First-principles data

With r2SCAN+rVV10, we obtain for Be6BPO4N4 (P-42m) a volume of 7.0 Å³/atom.
With DFT-r2SCAN, we obtain for BaLa6Al2ThN6 (Amm2, #38) a shear modulus of 43 GPa and a Young's modulus of 110 GPa.
Experimentally, NaTaO3 (Pnma) has a band gap of 4.0 eV (perovskite, approximate). Calculations on orthorhombic NaTaO3 (Pnma, #62) with DD-r2SCANH with spin-orbit coupling yield a computed band gap of 4.85 eV.
Calculations on Na2Ba3Ca5B6N12 (P2/m, #10) with DFT-r2SCAN yield a density of 3.55 g/cm³, an energy above competing phases of -13 meV/atom and a cohesive energy of 5.30 eV/atom.
With r2SCAN+rVV10, we obtain for TlPb7Te8 (Fm-3m) a shear modulus of 20 GPa and a Young's modulus of 52 GPa.
Calculations on cesium yttrium oxide (CsYO2) (R-3m, #166) with r2SCAN+rVV10 yield an energy of formation of -2.97 eV/atom.
With DFT-r2SCAN, we obtain for intermetallic Nb2CoAl3 (Cmcm, #63) a net moment of 0.00 μB/atom.
Calculations on KCu5Si3 (Cmcm) with DFT-r2SCAN yield a net moment of 0.00 μB/atom.
Calculations on NaY11Zr3TcO24 (P1, #1) with DFT-r2SCAN yield an energy of formation of -3.55 eV/atom.
Calculations on Li2In5As3Te4 (Cmc21, #36) with DFT-HSE06 yield a computed least direct gap of 1.09 eV and a computed band gap with spin-orbit coupling of 0.90 eV.
With r2SCAN+rVV10, we obtain for SiSF2 (Amm2, #38) an energy of formation of -2.37 eV/atom.
Calculations on intermetallic Fe6AlSn (P4/mmm, #123) with DFT-r2SCAN yield an energy of formation of -0.02 eV/atom.
Calculations on the point defect V(Bi) (q = 0) in rhombohedral Bi2Te3 (Bi-rich conditions) with r2SCAN+rVV10 yield a defect formation energy of 2.24 eV.
With DFT-r2SCAN, we obtain for AgMn2Si2Te6 (P-31c) a bulk modulus of 40 GPa.
With HSEsol, we obtain for In15BSbAs15 (R3m) a computed band gap of 0.47 eV.
Calculations on lithium zinc fluoride (Li2ZnF4) (P4122, #91) with DFT-r2SCAN yield a volume of 10.2 Å³/atom.